{"compound": "GaN", "system": "Cd-Ca pair (Cd_{Ga}–Ca_{Ga}), charge -1, spin 1/2, about Cs symmetry, nucleus: Ga with 4 N at 1.90 to 1.96 Å, 3.55 Å from the atom with the most spin, mean of 2 alike", "method": "r2SCAN on HSE06 geometries", "⁶⁹Ga quadrupole coupling constant [MHz]": -11.7, "Voronoi atomic spin population ρ [electrons]": -0.002}
{"compound": "beta-Ga2O3", "space_group": "C2/m", "system": "Mo atom occupying a Ga lattice site, charge +1, spin 1, on the Ga site with 6 O at a mean 2.00 Å, about C1 symmetry, nucleus: Ga with 4 O at 1.82 to 1.87 Å, 3.4 Å from the atom with the most spin", "method": "r2SCAN on HSE06 geometries", "remark": "the sign means little, as η is near 1", "⁶⁹Ga quadrupole coupling constant [MHz]": -22.2}